We ran DFT-r2SCAN on a random alloy of CuW0.625Mo0.375O4 (space group P-1) and found that its V/N is 11.1 Å3/atom.